Computed values

Au1 La1 Se2 (Pc) by optPBE-vdW => electron effective mass 0.76 electron masses
Al15 Hf5 La3 O37 (Cc) by DFT-r2SCAN (remark: doubtful: the cell isn't fully relaxed) => electron effective mass 4.07 electron masses
Bi1 Na2 S2 Sc1 Se2 (P2/m), +0.5% biaxial strain in the (001) plane by DFT-r2SCAN (remark: doubtful) => electron effective mass 0.81 electron masses
Ca2 Hg1 O3 (P-3m1) by WC => electron effective mass 0.35 electron masses
As1 Bi1 Se2 Te1 (R-3m) by rev-vdW-DF2 => electron effective mass 0.10 electron masses
Ge1 O3 Sn1 (P21/m) by DFT (LDA) => electron effective mass 0.46 electron masses
KZnInCl6 (P312) by optPBE-vdW => electron effective mass 0.66 electron masses
Ge2 H6 O2 S1 (Cmcm) by r²SCAN+D3(BJ) => electron effective mass 0.78 electron masses
Br1 Cl3 Cs2 Ge1 (I4mm) by DFT-r2SCAN => electron effective mass 0.27 electron masses
Ba1 Cu1 Sc1 Se3 (Cmcm) by DFT-r2SCAN => electron effective mass 0.68 electron masses
Cl1 Hg2 N1 (P63/mmc) by GLLB-SC => electron effective mass 0.35 electron masses
zinc-blende MgSe by HISS+SOC => electron effective mass 0.21 electron masses
In1 S1 (Pnnm), +1% uniaxial strain along [001] by DFT-r2SCAN => electron effective mass 0.37 electron masses; vs experimental value: unstrained In1 S1 (orthorhombic, Pnnm): electron mass = 0.4 m_e
Cd1 Cl1 I1 (P21/m) by r²SCAN+D3(BJ) => electron effective mass 0.33 electron masses
Ag3 As1 S4 (Pmn21), at 1 GPa by DFT-PBEsol => electron effective mass 0.09 electron masses
Ge3 Mg1 S2 Se2 (R-3m) by DFT-r2SCAN (remark: doubtful) => electron effective mass 0.28 electron masses